DFT results

Na2La2Ti3O10 (I4/mmm), at 2 GPa
functional: WC
theoretical E_gap: 2.1 eV
experimental value: Na2La2Ti3O10 (I4/mmm) at ambient pressure: band gap 3.5 eV (powder)

Ge2HfN4 (#6), (010) biaxial strain, ε = +1.5%
functional: DFT (PBE)
theoretical E_gap: 1.4 eV

BiSbSe3 (#160), (0001) biaxial strain, ε = -0.5%
functional: PBE+D3(BJ)
theoretical E_gap: 0.0 eV

monoclinic InSe (C2/m)
functional: PBE0
theoretical E_gap: 1.8 eV
experimental value: InSe (phase not stated): band gap 1.26 eV